Simulation summary

## elementary step CH3CNC* + O* → CH2CNC* + OH* on Ru(10-15)
r2SCAN+rVV10//rev-vdW-DF2 results
remark: the same calculation in rev-vdW-DF2 missed its lab check
activation barrier from the separately adsorbed reactants: 1.72 eV

## Mo(110) with an adatom, reaction Mo(acac)* → Mo(acac)(g) at the added Mo atom (originally bonded to 4 Mo), 1.75 nm² cell
rev-vdW-DF2//r2SCAN+rVV10 results
remark: not checked against measurements; a state may be metastable; another spin state is close in energy
desorption energy of the etch product: 6.70 eV

## alpha-germanium selenide (space group Pnma), magnesium replacing germanium (MgGe), with the pure elements as reservoirs
rev-vdW-DF2 with HSE06 band edges results
remark: not checked against measurements
formation energy with Fermi level in mid gap: -1.21 eV
most stable charge with Fermi level in mid gap: 0.00 e

## P42/nmc-phase HfO2 whose cation sites are 6.25% Gd and whose O sites are 1.56% vacant, the vacancies compensating the dopant, stress-free, one quasi-random Hf30Gd2O63 cell
r2SCAN+rVV10 results
remark: this method missed its lab check
energy relative to the polar Pca21 phase: 40.4 meV per formula unit

## gaseous BMeBr2⁻, doublet, anion of: dibromo(methyl)borane
ωB97X-D3(BJ) results
zero-point energy: 1.115 eV
lowest harmonic wavenumber: 140 cm-1
highest harmonic wavenumber: 3102 cm-1

## reaction Rh(C2H4)2(acac)* → Rh(C2H4)(acac)* + C2H4* on Rh(111), acac: acetylacetonate
rev-vdW-DF2 results
remark: this method missed its lab check; it probably has a faster way to split; DFT didn't follow the whole path
activation barrier from the adsorbed reactant: 0.38 eV
energy of the transition state relative to the gas-phase reactant: -2.08 eV

## Si substituting for Cu at the coincidence interface of Al-terminated θ-CuAl2(001) with O-terminated α-quartz SiO2(0001), one solute atom per 1.08 nm², matched at 3:5 surface cells, rotated by 15°, SiO2 strained by 3.5% and -0.4%
DFT (PBEsol) results
remark: the same calculation in r2SCAN missed its lab check; an idealized interface, with no sites tried inside the SiO2; the partner has distorted; the conductor would break within itself first; the fracture surfaces are metastable; the bare oxygen-rich face may have a lower form
Rice-Wang change in the work of separation per solute atom (negative if embrittling) (solute on the CuAl2 fracture surface): 0.15 eV

## amorphous In-Ga-Zn oxide (In:Ga:Zn = 3:1:2), O atom (neighbours Ga at 1.85 Å (which has 4 O), In at 2.19 Å (6 O), In at 2.28 Å (6 O), In at 2.36 Å (6 O)), defect-free, quenched sample 3, 1 eV broadening, energy scale calibrated to ZnO's measured peak
r2SCAN with a full core hole results
remark: not checked against measurements; a learned potential made the glass
peak cross-section of the O K-edge absorption (1st of 3 peaks): 1.24 Mb
peak cross-section of the O K-edge absorption (2nd of 3 peaks): 0.69 Mb
peak cross-section of the O K-edge absorption (3rd of 3 peaks): 0.76 Mb

## the gas-phase reaction B(OMe)3 + NH3 → B(NH2)(OMe)2 + MeOH
PBE0-D3(BJ) results
magnitude of the transition state's imaginary frequency: 1258 cm-1
N-H distance in the transition state (breaking bond): 1.341 Å
B-O distance in the transition state (breaking bond): 1.616 Å
O-H distance in the transition state (forming bond): 1.177 Å
B-N distance in the transition state (forming bond): 1.572 Å

## amorphous HfO2 with 6.7 OH per nm², S atom (bonded to H and C, and to Hf of the surface) of intact adsorbed BuSH, coverage 0.84 per nm²
r2SCAN ΔSCF on r2SCAN+rVV10 geometries results
remark: its lab check passed, but had no case like this; one small patch, and a learned potential made the glass
core-level S 2p3/2 binding energy (from the vacuum level of the adsorbate-free surface, calibrated to one measured line): 168.19 eV

## amorphous 3:2:1 indium-gallium-zinc oxide, In atom (with a share of the trapped electrons; neighbours O at 2.10, 2.16, 2.22 and 2.31 Å; nearest metal In at 2.82 Å; 5.3 Å from the defect) at interstitial H (charge -1; as a hydroxyl; nearest metals In at 2.6 Å, In at 2.7 Å, In at 2.9 Å, In at 2.9 Å and Ga at 3.2 Å)
LAK ΔSCF on r2SCAN geometries results
remark: not checked against measurements; a learned potential made the glass; it may ionize in a larger cell; metals trap two of the electrons, and in HSE06 such forms are almost never as stable as charge +1; without the cell's charged background, about 0.2 eV higher per unit of positive charge
core-level In 3d binding-energy shift (relative to its element's mean in the defect-free film): -0.62 eV

## Si(100)-(2×1):H with one H per dimer atom, reaction Si-H* + Si3H8 → Si-SiH2(SiH3)* + SiH4, 1.18 nm² cell
optB88-vdW//r2SCAN+rVV10 results
remark: r2SCAN+rVV10 missed its lab check on barriers
activation barrier (from the adsorbed state): 2.30 eV
transition-state energy (relative to the separated reactants): 1.71 eV

## argon–selenium neutral-atom pair in isolation, lowest electronic state found, positive if the Se end is positive
scalar-relativistic r2SCAN results
dipole moment (1.8 Å apart): -3.16 D
dipole moment (2 Å apart): -2.93 D
dipole moment (2.2 Å apart): -2.60 D
dipole moment (2.4 Å apart): -1.49 D
dipole moment (2.6 Å apart): -1.07 D
dipole moment (2.8 Å apart): -0.74 D

## splitting of adsorbed Ta(NH3)Br5 into adsorbed Ta(NH2)Br5 and one hydrogen adatom on the nitrogen-terminated (10-11) plane of epsilon-phase TaN
harmonic transition-state theory on RPBE//rev-vdW-DF2 results
log10 of the forward rate constant in s⁻¹ (200 °C): 13.0
log10 of the forward rate constant in s⁻¹ (300 °C): 13.1
log10 of the forward rate constant in s⁻¹ (400 °C): 13.1
log10 of the backward rate constant in s⁻¹ (300 °C, per site at unit coverages): 0.6

## AlN:Sc (41.7 cat%), layered hexagonal structure with the layers fixed flat, clamped to the wurtzite phase's (0001) plane at +2% biaxial strain, one quasi-random Al28Sc20N48 cell
r2SCAN+rVV10 results
effective coordination number of Al: 4.1
mean bond length of Al: 1.931 Å
effective coordination number of Sc: 4.6
mean bond length of Sc: 2.083 Å
effective coordination number of N: 4.2
mean bond length of N: 1.986 Å

## pseudomorphic Zr/TiN(100) with a clean substrate surface, 3 monolayers
r2SCAN+rVV10 results
work function: 4.06 eV
shortest distance from the first layer to substrate N: 2.22 Å
magnitude of the top layer's Hirshfeld spin moment per atom: 0.44 μB
top layer's d-band centre relative to the Fermi level: 1.57 eV